Simulation summary

Task: estimate the DFT (r2SCAN) result for the (11-20) facet of CaNiO<sub>3</sub> (R-3c) (10.6 Å thin film).
Answer: mean distance to the nearest neighbour 1.916 Å, distance between the film's outermost nuclei 9.883 Å and shortest distance between two atoms 1.751 Å

Task: estimate the DFT (r2SCAN) result for a neutral Sc antisite on the In site (site 3 of 3) in YSc<sub>2</sub>In<sub>3</sub>N<sub>6</sub> (Pmm2) (vs. pure elements, 24 atoms/cell).
Answer: formation energy -4.25 eV

Q: What does r2SCAN+rVV10 give for Mn at the Ga position in chalcopyrite CuGaTe<sub>2</sub> (I-42d) (1-in-10 replacement)?
A: The substitution energy is 0.07 eV.

Task: estimate the OFR2 result for Co at the Zn position in ilmenite-type ZnTiO<sub>3</sub> (R-3) (1-in-8 replacement).
Answer: net spin moment of the cell 3 μB and largest spin moment on one atom 2.572 μB

Task: estimate the WC result for a (001) film of Ag4Cu (about 9 Å thick ({111} on the underlying cubic axes), with Au for the outermost Ag).
Answer: work function 5.20 eV

Q: What does TPSS give for a neutral Si vacancy (site 4 of 5) in Sn<sub>3</sub>Ge<sub>4</sub>Si<sub>5</sub> (Pm) (vs. pure elements, 24 atoms/cell) (remark: doubtful: it includes the strain energy of another functional's geometry)?
A: The formation energy is 1.34 eV.

Task: estimate the DFT (r2SCAN) result for a neutral As vacancy in Y<sub>10</sub>Sn<sub>3</sub>As<sub>3</sub> (P-62m) (vs. pure elements, 32 atoms/cell).
Answer: formation energy 4.64 eV

Q: What does DFT (r2SCAN) give for Fe substituting for V in B2 VRu (Pm-3m) (12.5% Fe)?
A: The density of states within about 0.4 eV of the Fermi level is 0.940 states/eV per atom, the spin polarisation near the Fermi level is 47.05 %, the net spin moment of the cell is 9.724 μB and the largest spin moment on one atom is 3.420 μB.

Q: What does rSCAN give for Be2Ge2PSbAs2 (P1) (remark: doubtful: it includes the strain energy of another functional's geometry)?
A: The formation energy is -0.16 eV/atom.

Q: What does HSE12s+SOC give for the (11-20) facet of LaPtPdIn (R3m) (6.9 Å thin film) (remark: doubtful: it includes the strain energy of another functional's geometry)?
A: The surface energy is 1.13 J/m2.

Q: What does DFT (PBEsol) give for the (10-10) facet of BaGdO<sub>3</sub> (R-3c) (3.6 Å thin film)?
A: The mean distance to the nearest neighbour is 2.208 Å and the distance between the film's outermost nuclei is 3.001 Å.

Task: estimate the hybrid DFT (HSE06) result for a neutral Y vacancy (11-fold site) in Y<sub>6</sub>PdBi<sub>2</sub> (P31m) (vs. pure elements, 27 atoms/cell) (remark: doubtful: it includes the strain energy of another functional's geometry).
Answer: formation energy 1.65 eV